DFT results

r2SCAN meta-GGA gives a neutral Sn-on-Sr antisite (7-fold site) in Sr2SnS3Se in Ama2 (28-atom cell, from the pure elements) a defect formation energy of 4.25 eV.

DFT (PBEsol) gives a neutral Rh vacancy (site 1 of 2) in SrRh2P2 in P3221 (30-atom cell, from the pure elements) a defect formation energy of 2.92 eV.

MACE-MPA-0 (machine-learned potential) gives a neutral vacancy on the In sublattice ($\mathrm{V_{In}}$) in Hf$_{6}$PtIn$_{2}$ in P-62m (27-atom cell, from the pure elements) a defect formation energy of 2.06 eV.

r2SCAN+rVV10 predicts that neutral antisite Ru on the Al sublattice ($\mathrm{Ru_{Al}}$) (site 1 of 3) in Ru$_{4}$FeAl$_{5}$ in P4/mmm (40-atom cell, from the pure elements) (remark: doubtful: it includes the strain energy of another functional's geometry) has a defect formation energy of 1.88 eV.

r2SCAN meta-GGA gives the neutral Na self-interstitial ($\mathrm{Na_{i}}$) in K$_{2}$NaInAs$_{2}$ in C2/c (24-atom cell, from the pure elements) a defect formation energy of 1.17 eV.

DFT (PBEsol) gives a neutral vacancy on the P sublattice ($\mathrm{V_{P}}$) (site 1 of 4) in InGa$_{2}$P$_{2}$As in P3m1 (36-atom cell, from the pure elements) a defect formation energy of 3.24 eV.

HSE06 hybrid DFT predicts that a neutral S vacancy (site 2 of 4) in CdHgSSe in Cm (32-atom cell, from the pure elements) has a defect formation energy of 1.76 eV.

vdW-DF2 predicts that a neutral vacancy on the O sublattice ($\mathrm{V_{O}}$) (next to 2 Ir and 1 Ru) in RuIr$_{3}$O$_{8}$ in R-3 (24-atom cell, from the pure elements) (remark: doubtful: it includes the strain energy of another functional's geometry) has a defect formation energy of 3.29 eV.

r2SCAN meta-GGA predicts that neutral antisite Sc on the Hf sublattice ($\mathrm{Sc_{Hf}}$) (next to 3 Hf, 1 Sc and 12 Zn) in ScHf$_{3}$Zn$_{8}$ in P3m1 (36-atom cell, from the pure elements) has a defect formation energy of -0.38 eV.

DFT (PBEsol) gives a neutral vacancy on the N sublattice ($\mathrm{V_{N}}$) in Mg$_{2}$La$_{2}$Sb$_{2}$N in I4/mmm (35-atom cell, from the pure elements) a defect formation energy of 2.25 eV.

HSE06+D3(BJ) predicts that a neutral vacancy on the Zr sublattice ($\mathrm{V_{Zr}}$) (site 2 of 3) in Zr$_{5}$P$_{2}$S$_{4}$ in R-3m (33-atom cell, from the pure elements) (remark: doubtful: it includes the strain energy of another functional's geometry) has a defect formation energy of 2.99 eV.

HSE06 hybrid DFT predicts that a neutral vacancy on the S sublattice ($\mathrm{V_{S}}$) (site 1 of 2) in Y$_{8}$C$_{3}$NS$_{4}$ in R-3m (32-atom cell, from the pure elements) (remark: doubtful: it includes the strain energy of another functional's geometry) has a defect formation energy of 4.93 eV.

r2SCAN meta-GGA predicts that a neutral Se vacancy (site 2 of 4) in TaSn2S2Se4 in P3m1 (36-atom cell, from the pure elements) (remark: doubtful: it includes the strain energy of another functional's geometry) has a defect formation energy of 1.50 eV.

r2SCAN meta-GGA predicts that a neutral Zr-on-Cu antisite in Zr4CuP in P4/mcc (24-atom cell, from the pure elements) has a defect formation energy of 1.16 eV.

HSE06 hybrid DFT gives a neutral P vacancy (site 2 of 2) in RhAsP in P1 (36-atom cell, from the pure elements) (remark: doubtful: it includes the strain energy of another functional's geometry) a defect formation energy of 3.50 eV.

vdW-DF3-opt1 predicts that the neutral P self-interstitial ($\mathrm{P_{i}}$) in Zr$_{5}$P$_{2}$Se$_{4}$ in C2/m (33-atom cell, from the pure elements) (remark: doubtful: it includes the strain energy of another functional's geometry) has a defect formation energy of 1.34 eV.

r2SCAN meta-GGA predicts that neutral antisite S on the Zn sublattice ($\mathrm{S_{Zn}}$) (site 2 of 2) in MgZn$_{2}$S$_{3}$ in P31m (36-atom cell, from the pure elements) has a defect formation energy of 4.28 eV.

HSE06+D3(BJ) predicts that a neutral H interstitial in Bi3SbS2Te4 in P1 (30-atom cell, from the pure elements) (remark: doubtful: it includes the strain energy of another functional's geometry) has a defect formation energy of 0.68 eV.

PET-OMat-S (machine-learned potential) gives a neutral Pb vacancy (next to 3 S and 3 Te) in Pb4CdSTe4 in P-1 (30-atom cell, from the pure elements) a defect formation energy of 1.49 eV.

DFT (PBEsol) predicts that a neutral vacancy on the P sublattice ($\mathrm{V_{P}}$) (site 2 of 5) in ordered In$_{0.2}$Ga$_{0.2}$Al$_{0.6}$P in Cm (30-atom cell, from the pure elements) has a defect formation energy of 4.07 eV.

r2SCAN meta-GGA predicts that neutral antisite Li on the Cu sublattice ($\mathrm{Li_{Cu}}$) in ordered K$_{0.5}$Li$_{0.5}$CuCl$_{2}$ in I222 (32-atom cell, from the pure elements) has a defect formation energy of -2.47 eV.

WC gives neutral interstitial Cu ($\mathrm{Cu_{i}}$) in MgZrSi$_{2}$O$_{7}$ in C2 (33-atom cell, from the pure elements) (remark: doubtful: it includes the strain energy of another functional's geometry) a defect formation energy of 4.42 eV.

HSE06 hybrid DFT gives a neutral vacancy on the Ge sublattice ($\mathrm{V_{Ge}}$) in Ag$_{3}$GeS$_{4}$ in Pmn2$_{1}$ (32-atom cell, from the pure elements) (remark: doubtful: it includes the strain energy of another functional's geometry) a defect formation energy of 0.98 eV.

r2SCAN meta-GGA predicts that neutral antisite Pd on the Sn sublattice ($\mathrm{Pd_{Sn}}$) in Pd$_{5}$SnGe in P4/mmm (28-atom cell, from the pure elements) has a defect formation energy of 1.95 eV.

MACE-MPA-0 (machine-learned potential) predicts that a neutral Zr vacancy in ZrNi2Cu in I4/mmm (32-atom cell, from the pure elements) has a defect formation energy of 3.19 eV.

HSE06 hybrid DFT gives a neutral vacancy on the Ir sublattice ($\mathrm{V_{Ir}}$) in TiIrGe in Pnma (24-atom cell, from the pure elements) (remark: doubtful: it includes the strain energy of another functional's geometry) a defect formation energy of 1.91 eV.

DFT-LDA predicts that a neutral O interstitial in Ca2N in R-3m (36-atom cell, N-rich) (remark: doubtful: it includes the strain energy of another functional's geometry) has a defect formation energy of -4.78 eV.

MACE-MPA-0 (machine-learned potential) predicts that a neutral Al vacancy in La3AgAl3Ge2 in P31m (27-atom cell, from the pure elements) has a defect formation energy of 0.96 eV.

DFT (PBEsol) gives a neutral vacancy on the Mg sublattice ($\mathrm{v_{Mg}}$) in MgVF$_{6}$ in R-3 (32-atom cell, from the pure elements) a defect formation energy of 6.24 eV.

DFT (PBEsol) gives a neutral vacancy on the Ge sublattice ($\mathrm{V_{Ge}}$) (site 4 of 5) in ordered Ge$_{0.3125}$Si$_{0.6875}$ in Cm (32-atom cell, Ge-rich) (remark: doubtful: a label or description may not fit the structure that was computed) a defect formation energy of 2.70 eV.

SCAN+rVV10 gives a neutral vacancy on the Cu sublattice ($\mathrm{V_{Cu}}$) in Pt$_{4}$PdCu$_{4}$ in I4/mmm (27-atom cell, from the pure elements) (remark: doubtful: it includes the strain energy of another functional's geometry) a defect formation energy of 1.57 eV.

mBEEF gives neutral interstitial H ($\mathrm{H_{i}}$) in Sc$_{8}$C$_{3}$Se$_{4}$O in R-3m (32-atom cell, from the pure elements) (remark: doubtful: it includes the strain energy of another functional's geometry) a defect formation energy of 0.58 eV.